Simulation summary

At the DFT-r2SCAN level, Gd7TmGa8O24 (Cm) shows a modulus of rigidity (G) of 91 GPa and a Young modulus of 237 GPa.

According to DFT-HSE06, Ca$_4$HfN$_4$ (No. 2) has a computed lowest direct bandgap of 2.27 eV, a computed fundamental gap including spin–orbit effects of 2.14 eV, a theoretical density of 4.34 g cm⁻³ and a ΔE vs. competing phases of -13 meV atom⁻¹.

At the DFT-r2SCAN level, the orthorhombic perovskite calcium titanium oxide(001) surface shows an IP of 6.41 eV.

At the r2SCAN+rVV10 level, the (010) surface of BaTeS3 (Pnma) shows a surface energy of 0.40 J/m2.

According to DFT-r2SCAN, Mo16Ni31Ru (Fmm2) has a modulus of rigidity (G) of 102 GPa and a Young modulus of 271 GPa.

At the DFT-HSE06 level, zirconium titanate (No. 13) (element: H) shows an avg. E$_{bind}$ per interstitial H atom of -0.30 eV, a ΔV/V$_0$ on H insertion of 73.2 % and a computed bandgap of the H-filled structure of 5.42 eV.

According to r2SCAN+rVV10, EuErTe$_2$ (No. 166) (remark: 4f moments left out; the magnetic order is undecided) has a magnetization M of 0.00 μB per atom.

At the DFT-r2SCAN level, the WAlSi(11$\bar{2}$2) surface (No. 153) shows an electron work function of 4.58 eV.

According to r2SCANh, Mg15ZnSn16P32 (I-4) has a computed fundamental gap including spin–orbit effects of 2.20 eV, a theoretical density of 3.49 g cm⁻³ and a ΔE vs. competing phases of 1 meV atom⁻¹.

According to DFT-r2SCAN, Na$_2$AuSb (No. 63) has a computed bandgap energy of 0.55 eV.

At the DFT-r2SCAN level, the ZrFe$_3$Ge$_2$(0001) surface (No. 194) shows an electron work function of 2.63 eV.

At the r2SCAN+rVV10 level, Cu$_4$SiP$_8$ (No. 88) shows a magnetization M of 0.00 μB per atom.